With DFT (r2SCAN), we obtain for orthorhombic platinum cobalt silicide PtCo2Si6 (Immm, #71) a density of states within about 0.2 eV of the Fermi energy of 0.294 states/eV per atom.
Calculations on BaSrTi2O6 (Imm2) (+0.75% biaxial strain in the (001) plane) with MACE-MPA-0 (machine-learned potential) yield an atomic volume of 13.1 Å³ per atom.
Calculations on orthorhombic indium gallium sulfide InGaS2 (Pmn21, #31) with WC yield a calculated minimum vertical band gap of 1.602 eV.
Calculations on orthorhombic GaAl6PAs6 (Imm2, #44) with PBE+D3 (remark: doubtful: it includes the strain energy of another functional's geometry) yield a formation energy of -0.49 eV per atom.